Calculated properties

DFT-r2SCAN gives Mo2GaB2 (Pmmn) a density of 8.50 g/cm^3, a decomposition energy (negative if stable) of 33 meV atom⁻¹, a cohesion energy of 5.69 eV/atom and a DOS(EF) of 0.22 per eV per atom.
DFT-r2SCAN gives HgZn2Be3Te6 (Pmc21) a density of 5.88 g/cm^3, a decomposition energy (negative if stable) of 31 meV atom⁻¹ and a cohesion energy of 2.79 eV/atom.
DFT-PBEsol gives TiCrFe2Sb2 (I-42d) a density of 7.97 g/cm^3, a decomposition energy (negative if stable) of 57 meV atom⁻¹ and a DOS(EF) of 0.07 per eV per atom.
DFT-r2SCAN predicts that Ge5TeSe4 (C2/m) has a density of 5.78 g/cm^3, a decomposition energy (negative if stable) of 104 meV atom⁻¹ and a cohesion energy of 3.28 eV/atom.
DFT-r2SCAN gives KBa2LaPd4 (P21/m) a density of 6.21 g/cm^3, a decomposition energy (negative if stable) of 118 meV atom⁻¹, a cohesion energy of 3.66 eV/atom and a DOS(EF) of 0.09 per eV per atom.
Measurements on SnSe (orthorhombic, Pnma) find a density of 6.18 g/cm³. vdW-DF3-opt2 predicts that β-SnSe (Cmcm) has a density of 6.18 g/cm^3 and a decomposition energy (negative if stable) of 7 meV atom⁻¹.
In the lab, BiIrS (P213) shows a density of 12.41 g/cm³ (pyrite type, 298 K, ordered, X-ray density). r2SCAN+rVV10 predicts that changchengite (BiIrS) has a density of 12.28 g/cm^3, a decomposition energy (negative if stable) of -41 meV atom⁻¹ and a cohesion energy of 4.73 eV/atom.
DFT-r2SCAN predicts that Li2CdSiO4 (I-42m) has a density of 4.23 g/cm^3, a decomposition energy (negative if stable) of 13 meV atom⁻¹ and a cohesion energy of 4.91 eV/atom.
HSE06+D3 gives BiTi6S13Cl (R3) a density of 3.54 g/cm^3 and a decomposition energy (negative if stable) of 108 meV atom⁻¹.
r2SCAN+rVV10 predicts that CsZr4Si4Te4 (Cmmm) has a density of 5.34 g/cm^3, a decomposition energy (negative if stable) of -12 meV atom⁻¹, a cohesion energy of 5.14 eV/atom and a DOS(EF) of 0.26 per eV per atom.
DFT-r2SCAN gives La3Sc2Hf5N10 (C2/m) (spin polarization neglected) a density of 9.61 g/cm^3, a cohesion energy of 6.81 eV/atom and a DOS(EF) of 0.25 per eV per atom.
DFT-r2SCAN gives Th5Pd2Au (I4/mcm) a density of 12.31 g/cm^3, a decomposition energy (negative if stable) of 55 meV atom⁻¹, a cohesion energy of 5.67 eV/atom and a DOS(EF) of 1.05 per eV per atom.
r2SCAN+rVV10 gives BaCdZnAs2 (Cmme) a density of 6.33 g/cm^3, a decomposition energy (negative if stable) of 55 meV atom⁻¹ and a cohesion energy of 3.04 eV/atom.
DFT-r2SCAN predicts that K23Tl(CN2)12 (Cm) has a density of 2.44 g/cm^3, a decomposition energy (negative if stable) of 7 meV atom⁻¹ and a cohesion energy of 4.37 eV/atom.
DFT-r2SCAN predicts that Ir5Au2Ga5 (P4mm) has a density of 16.19 g/cm^3, a decomposition energy (negative if stable) of 70 meV atom⁻¹, a cohesion energy of 5.02 eV/atom and a DOS(EF) of 0.29 per eV per atom.
DFT-r2SCAN gives Hf3WN6 (Ia-3) a density of 10.94 g/cm^3, a decomposition energy (negative if stable) of 36 meV atom⁻¹ and a cohesion energy of 7.02 eV/atom.
DFT-r2SCAN gives Li2CaMgAl2N4 (P1) a density of 2.87 g/cm^3, a decomposition energy (negative if stable) of 63 meV atom⁻¹ and a cohesion energy of 4.45 eV/atom.
r2SCAN+rVV10 gives Ba2Mg(BO3)2 (R-3m) a density of 5.13 g/cm^3, a decomposition energy (negative if stable) of -48 meV atom⁻¹ and a cohesion energy of 6.35 eV/atom.
r2SCAN+rVV10 gives Gd2YHO3ClF (P-3m1) a density of 6.01 g/cm^3, a decomposition energy (negative if stable) of 62 meV atom⁻¹ and a cohesion energy of 6.22 eV/atom.
DFT-r2SCAN predicts that Ba3Au2 (R-3) has a density of 7.02 g/cm^3 and a cohesion energy of 3.25 eV/atom.
DFT-r2SCAN predicts that CsScTe2 (R-3m) has a density of 4.96 g/cm^3, a decomposition energy (negative if stable) of -15 meV atom⁻¹ and a cohesion energy of 3.78 eV/atom.
r2SCAN+U gives LiBiNi30O32 (P4/mmm) a density of 6.90 g/cm^3 and a decomposition energy (negative if stable) of 38 meV atom⁻¹.
DFT-r2SCAN predicts that Sn5Ge (P42/n) has a density of 5.41 g/cm^3, a decomposition energy (negative if stable) of 55 meV atom⁻¹ and a cohesion energy of 3.31 eV/atom.
DFT-r2SCAN gives ZnBeSe2 (Pmc21) a density of 4.86 g/cm^3, a decomposition energy (negative if stable) of 23 meV atom⁻¹ and a cohesion energy of 3.45 eV/atom.
DFT-r2SCAN predicts that TiNiB3 (Cmcm) has a density of 5.55 g/cm^3, a decomposition energy (negative if stable) of 46 meV atom⁻¹, a cohesion energy of 6.30 eV/atom and a DOS(EF) of 0.32 per eV per atom.
DFT-r2SCAN predicts that Zr2InCBi (R3m) has a density of 8.27 g/cm^3, a decomposition energy (negative if stable) of 74 meV atom⁻¹, a cohesion energy of 5.33 eV/atom and a DOS(EF) of 0.38 per eV per atom.
DFT-r2SCAN predicts that Ti2TaCN2 (P63/mmc) has a density of 8.72 g/cm^3, a decomposition energy (negative if stable) of 74 meV atom⁻¹, a cohesion energy of 7.20 eV/atom and a DOS(EF) of 0.41 per eV per atom.
DFT-r2SCAN gives CmN (Fm-3m) a density of 13.58 g/cm^3, a cohesion energy of 5.86 eV/atom and a DOS(EF) of 0.099 per eV per atom.
DFT-r2SCAN gives NbCuSi (P-62m) a density of 7.29 g/cm^3, a decomposition energy (negative if stable) of 122 meV atom⁻¹, a cohesion energy of 5.40 eV/atom and a DOS(EF) of 0.95 per eV per atom.
DFT-r2SCAN gives NiThN2 (I4/mcm) a density of 10.34 g/cm^3, a decomposition energy (negative if stable) of 23 meV atom⁻¹, a cohesion energy of 6.11 eV/atom and a DOS(EF) of 0.23 per eV per atom.
Experimentally, B6O (R-3m) has a density of 2.601 g/cm³. DFT-r2SCAN gives alpha-B6O a density of 2.62 g/cm^3, a decomposition energy (negative if stable) of -41 meV atom⁻¹ and a cohesion energy of 6.47 eV/atom.
DFT-r2SCAN gives Ir8O (R-3m) a density of 20.28 g/cm^3, a cohesion energy of 6.52 eV/atom and a DOS(EF) of 0.799 per eV per atom.